- Al(acac)(CH3)2 adsorbed on Al/Ir-terminated IrAl(110), acac: acetylacetonate: rev-vdW-DF2 (remark: a bond is so stretched that an adsorbate may be little more than its pieces) Al–C bond length in the adsorbate 1.96 Å, r_max(C–C), adsorbate-internal bonds 1.52 Å, longest Al-O bond length in the adsorbate 1.85 Å, longest C-O bond length in the adsorbate 1.46 Å